## B4In2Mn3V (Cm, #8)
LDA results
remark: doubtful: it includes the strain energy of another functional's geometry
energy of mixing from Mn2InB2 and V2InB2 in the Cmmm structure: 10.75 meV/atom